Simulation summary

According to r²SCAN, an In atom (bonded to 5 O; 3.36 Å from the defect) at an O vacancy (charge +2; the missing O was bonded to 3 In and 1 Ga; nearest metals In at 2.2 Å, In at 2.3 Å, Ga at 2.3 Å, In at 2.7 Å and In at 3.4 Å) in InGaZnO₄ quenched into the amorphous state at 270 K ps⁻¹ (remark: such values missed their lab check, which had only other elements; a learned potential made the glass; the structure isn't a minimum in HSE06; the sign means little, as η is near 1) has a C_Q(¹¹⁵In) of -251 MHz and a ηQ of 0.98.